{"formula": "B2 NiAl", "xc": "rVV10", "bulk modulus [GPa]": 161, "experiment": "bulk modulus = 166 GPa"}
{"formula": "alpha-CsCl", "xc": "r²SCAN+D3", "remark": "of the electrons alone, at long wavelengths", "refractive index": 1.66, "n_max − n_min": 0.000, "experiment": "refractive index = 1.64 (cubic, single crystal, at 589 nm, 298 K)"}